C12H10Cl2HgN2O4 [P-1]
functional: r²SCAN+rVV10
formation energy per atom: -0.4 eV/atom